When Cl on O's site in a stack of orthorhombic Hf0.5Zr0.5O2 between TiN(111) electrodes (1.6 Å from the electrode's outer plane at interface 1, at a site bonded to 3 Ti + 1 Zr, 6.3×10¹³ per cm²) is calculated with LAK (remark: one site in one model; the defect moves or rebonds away from this site; far spins add noise; not checked against measurements), the E_form (E_F = electrode Fermi level, μ referenced to molecular Cl2 and O2) is 3.77 eV.

When an O atom (bonded to 2 Ga and 1 Zn; to 1 Ga and 2 Zn without the defect; 1.85 Å from the defect) at an O vacancy (charge 0; the missing O was bonded to 2 Ga and 1 Zn; nearest metals Ga at 1.4 Å, Zn at 1.8 Å, Ga at 2.1 Å, Ga at 3.3 Å and Zn at 3.3 Å) in a-Ga-Zn-O (cation ratio Ga:Zn = 1:1) is calculated with r²SCAN (remark: not checked against measurements; a learned potential made the glass; with the core hole its sign may differ), the O 1s XPS binding energy shift (initial-state approximation) referenced to the mean of all O sites in the defect-free film is -0.26 eV and the initial-state ΔBE(O 1s) vs. the same atom without the defect is 0.52 eV.

We ran LAK on r2SCAN geometries on a Zn atom (bonded to 4 O; 2.33 Å from the defect) at interstitial H (charge -1; as H on metal; nearest metals Ga at 1.6 Å, Zn at 1.9 Å, Zn at 2.3 Å, In at 3.0 Å and Zn at 3.2 Å) in In-Ga-Zn oxide (amorphous, 1:1:2 metal atomic ratio) (remark: such values missed their lab check; a learned potential made the glass; usually not the lowest form at this charge; includes a lasting rearrangement of the glass) and found that its ⁶⁷Zn quadrupole coupling C_Q (eQV_zz/h) is 28.1 MHz.

We ran B2GP-PLYP-D3(BJ)//ωB97X-D3(BJ) on gaseous AlMe2(tBu) (name: (tert-butyl)dimethylaluminium) and found that its vertical IP is 8.48 eV and its adiabatic IE is 7.64 eV.

When TaN (space group P-6m2) (WC structure, sheared on the (0001) plane in the [1-100] direction, all other stresses zero) is calculated with RPBE (remark: not checked against measurements), the engineering shear strain γ_m corresponding to the stress maximum is 15.2 %.

When the gas-phase reaction Al(EtCp)(CH3)2 → Al(EtCp)(CH3) + CH3 is calculated with a collision-limit estimate on ωB97M-V//PBE0-D3(BJ) with Lindemann falloff (remark: not checked against measurements), the decadic logarithm of the maximum rate coefficient in s⁻¹ at 300 °C in 100 Pa of N2 is -12.1.

When CF4* dissociation to CF3* + F* at the (211) surface of iridium is calculated with RPBE//rev-vdW-DF2 (remark: not checked against measurements), the ΔE_rxn (species adsorbed separately) is -0.61 eV.

When a B-for-Si substitution in alpha-quartz SiO2 (space group P3_221) (charge +1, spin 1, about C2 symmetry, nucleus: Si with 4 O at 1.60 to 1.63 Å, 3.87 Å from the atom with the most spin, mean of 2 alike) is calculated with DD-PBE0 on HSE06 geometries (remark: a lower, rearranged state exists; HSE06, which gave the structure, may spread the hole too far; the isotropic part lacks core polarization), the A_iso(²⁹Si) is 0.88 MHz and the ²⁹Si anisotropic hyperfine parameter b (with A∥ = a + 2b) is -0.14 MHz.